First-principles data

breakdown of Mo(C2H4)F4 already adsorbed on molybdenum (110) into MoF4* and C2H4*; rev-vdW-DF2 (remark: this method puts whole depositions too far uphill); ΔrE for separately adsorbed species: -0.48 eV
1 ML H(fcc)/Ru(0001), reaction HfCp(NMe2)3 → C11H22HfN3* + H* (by C-H scission; HfCp(NMe2)3 = (cyclopentadienyl)tris(dimethylamido)hafnium), 1.01 nm² cell; rev-vdW-DF2//r2SCAN+rVV10 (remark: not checked against measurements); annealed-surface reaction energy, separated reactants to adsorbed products: 0.01 eV